Q: What does RPBE on rescaled r²SCAN geometries give for a free-standing 0.74 nm thick (111) film of NiAl [Pm-3m] (9 atomic layers, both faces Al-terminated, with 7.1 O atoms/nm² adsorbed in an ordered layer on the top face)?
A: The density of states at the Fermi level (per atom of the conductor) is 0.342 states/(eV atom).

Q: What does PBEsol ΔSCF on r²SCAN+rVV10 geometries give for a C atom (bonded to H and 2 O, and to O of the surface) of intact adsorbed HCOOH on pristine (-111) facet of m-ZrO2 (coverage 0.75 per nm²) (remark: not checked against measurements; at best metastable, as a reacted form is lower)?
A: The core-level C 1s binding-energy shift (relative to C bonded to H and 2 O in gaseous HCOOH) is -1.26 eV.

Task: estimate the HSE06-D3//r²SCAN+rVV10 result for Hf(OEt)4 adsorbed on amorphous SiO2 with 2.1 OSiMe3 and 2.1 OH per nm² (coverage 0.69 per nm², intact) (remark: not checked against measurements; one small patch, and a learned potential made the glass; counts from the monomer, though the vapour can be largely dimers; the surface is metastable, as it has a lower form).
Answer: adsorption energy (negative if bound) -1.32 eV

Q: What does DFT (r2SCAN) give for a Zr–H defect pair (Zr_Hf–H_i) in monoclinic HfO2 (net spin 1 μB at charge 0 and 0 μB at charge -1, in a metastable form at charge 0) (remark: one charge is never the lowest (negative U); such values missed their lab check)?
A: The relaxation energy (charge 0, from the geometry of charge -1) is 1.46 eV, the Huang Rhys factor (charge 0, from the geometry of charge -1) is 40, the effective phonon energy (charge 0, along the 0/-1 configuration coordinate) is 32 meV, the relaxation energy (charge -1, from the geometry of charge 0) is 1.93 eV, the Huang Rhys factor (charge -1, from the geometry of charge 0) is 42 and the effective phonon energy (charge -1, along the 0/-1 configuration coordinate) is 43 meV.

Q: What does B2GP-PLYP-D3(BJ)//ωB97X-D3(BJ) give for the gas-phase dissociative ionization e⁻ + Si(NMe2)3(NEtMe) → Si(NMe2)3⁺ + NEtMe + 2 e⁻ (remark: not checked against measurements)?
A: The thermochemical threshold energy at 0 K is 9.00 eV.

Q: What does LAK + Landauer transport give for Si at the (10-13)[1-210] symmetric tilt grain boundary in hcp Ru (substituting for Ru, 1.5 solute atoms per nm²) (remark: the same calculation in r2SCAN missed its lab check on pure metals' clean boundaries; may not be converged)?
A: The specific resistance added to the clean boundary's is 0.087 fΩ m², the specific resistance is 0.406 fΩ m², the mean electron reflection probability is 41.8 % and the Landauer conductance per area is 1.031 ×10¹⁵ S/m².

Q: What does PBE0-D3(BJ)//ωB97X-D3(BJ) give for gaseous AgBr (name: silver monobromide) (remark: includes a large, rough spin-orbit shift)?
A: The vertical ionization energy is 9.37 eV.

Q: What does DD-r²SCAN + one-dimensional multiphonon theory with HSE06 coupling give for a Ga vacancy (V_Ga) in Ga1 N1 (net spin 1 μB at charge -2 and 0 μB at charge -3) (remark: such values missed their lab check badly, and real capture can be far faster)?
A: The direct multiphonon capture cross-section at 300 K (electron capture at charge -2) is 8.1e-21 cm².

Task: estimate the ωB97X-D3(BJ) result for gaseous W(C2Me2)(CO)4⁻ (doublet, anion of: (2-butyne)tetracarbonyltungsten).
Answer: shortest W-C distance (center to ligand) 2.025 Å, longest W-C distance (center to ligand) 2.105 Å, smallest C-W-C angle 80 degrees, largest C-W-C angle 136 degrees, smallest C-W-C2Me2 angle 112 degrees and largest C-W-C2Me2 angle 117 degrees

Q: What does rev-vdW-DF2//r²SCAN+rVV10 give for the reaction S(g) → S(surface) on S-adsorbed Mo(100) (θ = 1.3 S/nm², initially adsorbate-free surface) (0.79 nm² cell) (remark: r2SCAN+rVV10 missed its lab check; a rebuilt layer, which a real surface needn't reach; r2SCAN+rVV10's magnetism here may be an artefact)?
A: The mean reaction energy (from zero up to this coverage) is -6.66 eV.

Task: estimate the transition-state theory on rev-vdW-DF2//r²SCAN+rVV10 (no better than guessing on published processes) result for the initial uptake of bis(2,4-dimethylpentadienyl)ruthenium after the inhibitor bis(dimethylamino)dimethylsilane (100 Pa; a layer with a one-molecule gap in each cell wherever it stays) on clean Ru(0001) vs. amorphous SiO2 with 4.1 OH/nm² (precursor at 10 Pa) (remark: this method missed its lab check on sticking probabilities; first steps on ideal surfaces, not a film's selectivity; one patch of a glass that a learned potential made; the slab has a lower form; this approach missed its lab check on selectivity; uptake on Ru(0001) may be too high; uptake on SiO2 may be too high).
Answer: log10 of the uptake rate on Ru(0001) over that on SiO2 (150 °C) 14.0 and log10 of the uptake rate on Ru(0001) over that on SiO2 (250 °C) 12.3

Q: What does HSE06+rVV10 on r²SCAN+rVV10 geometries give for one Sr atom on free-standing monolayer h-BN with a six-atom hole (one ring) (remark: the same calculation in r2SCAN+rVV10 missed its lab check)?
A: The binding energy (at its deepest site, against the free atom, positive if bound) is 6.09 eV and the energy relative to an adatom on the pristine sheet (at its deepest site) is -5.85 eV.